## monoclinic Ag2SeS (No. 8)
r²SCAN results
remark: elastically unstable
second-order elastic constant C11: 46.8 GPa
second-order elastic constant C12: 31.1 GPa
second-order elastic constant C13: 33.4 GPa
second-order elastic constant C22: 107 GPa
second-order elastic constant C23: 58.7 GPa
second-order elastic constant C33: 79.3 GPa

## monoclinic La2NpTaN6 (No. 14)
r²SCAN results
magnitude of e²qQ/h at the Ta site: 462 MHz
highest Ta NQR frequency: 92.4 MHz

## rhombohedral K4BiIn3O8 (No. 166)
r2SCAN shifted to the HSE06 gap results
RI (long-wavelength limit): 1.98
high-frequency dielectric constant: 3.94
refractive index at 589 nm: 2.05
optical birefringence (λ → ∞): 0.112
optical birefringence at 589 nm: 0.126
Abbe number Vd: 19

## La2Pt4InGe3 (P-4m2)
r²SCAN results
spectral width of the hyperbolic regime: 0.00 eV
interband ε2 averaged over 800–2500 nm: 33

## monoclinic Nb4BTe5 (No. 12)
r²SCAN results
average net Bader charge per Nb atom: 1.24 e
average net Bader charge per B atom: -1.70 e
average net Bader charge per Te atom: -0.65 e

## monoclinic La2AmO5 (No. 15)
r²SCAN results
V/N: 16.4 Å3/atom

## monoclinic Ge2SbS3 (No. 11)
r2SCAN+rVV10 results
remark: metallic, and in good metals electrons carry most of the heat
B/G ratio: 1.60
longitudinal sound velocity: 3.38 km s⁻¹
sound velocity vT (shear mode): 1.97 km s⁻¹
Debye-averaged speed of sound: 2.19 km s⁻¹
Debye temperature θD: 227 K
amorphous limit of the lattice thermal conductivity: 0.50 W/m·K

## hexagonal Y4C2SbS (No. 187)
r²SCAN results
perceptual lightness L*: 68
CIELAB a*: -4
colour coordinate b*: 4
chroma C*: 5